Simulation summary

| Formula | Space group | Case | Functional | Remark | Result |
|---|---|---|---|---|---|
| non-crystalline Al₂O₃ carrying 7.2 OH per nm² of surface | - | F atom (bonded to Cl, and to Al of the surface) of intact adsorbed ClF3, coverage 0.90 per nm² | r2SCAN on r2SCAN+rVV10 geometries | one small patch, and a learned potential made the glass; the surface is metastable, as it has a lower form; at best metastable, as a reacted form is lower | Bader atomic charge q(F) in the electronic ground state -0.64 e; Q_Bader of F (final state, incl. core-hole charge) -0.01 e; Bader electrons gained by the adsorbate upon core-hole creation (overestimates the charge transfer) 0.19 |
| quartz (SiO₂) | P3₂21 | Fᵢ-Sn_Si pair, charge -1, atom: F with 1 Sn at 1.99 Å and 2 O at 2.47 to 2.57 Å, part of the defect | r2SCAN | - | ground-state q_Bader(F) -0.78 e |
| amorphous HfO2 with 6.7 OH per nm² | - | F atom (bonded to Mo; one of 5 alike) of intact adsorbed MoF6, coverage 0.84 per nm² | r2SCAN on r2SCAN+rVV10 geometries | one small patch, and a learned potential made the glass; partly dissociated, with a bond stretched by over 18%; a bond of the surface opens | Bader atomic charge q(F) in the electronic ground state -0.61 e; Q_Bader of F (final state, incl. core-hole charge) 0.04 e; Bader electrons gained by the adsorbate upon core-hole creation (overestimates the charge transfer) 0.23; spread of the F 1s initial-state shifts across like atoms (highest minus lowest) 0.61 eV |
| bare (0001) face of beta-Si₃N₄ | - | F atom (in F4W; bonded to W, and to Si of the surface) of reacted WF6 (split into F4W (on N and Si) and 2 × F (on Si)), coverage 0.67 per nm² | r2SCAN on r2SCAN+rVV10 geometries | the surface is metastable, as it has a lower form; other products may be lower | Bader atomic charge q(F) in the electronic ground state -0.82 e; Q_Bader of F (final state, incl. core-hole charge) -0.07 e; Bader electrons gained by the adsorbate upon core-hole creation (overestimates the charge transfer) 0.24 |
| 0.5 ML O(3-fold hollow)/Mo(110)-(2×1) | - | F atom (in F3Si; bonded to Si; one of 3 alike) of reacted SiF4 (split into F3Si (on O) and F (on Mo)), coverage 0.89 per nm² | r2SCAN on r2SCAN+rVV10 geometries | other products may be lower | Bader atomic charge q(F) in the electronic ground state -0.82 e; Q_Bader of F (final state, incl. core-hole charge) -0.02 e; Bader electrons gained by the adsorbate upon core-hole creation (overestimates the charge transfer) 0.25; spread of the F 1s initial-state shifts across like atoms (highest minus lowest) 0.08 eV |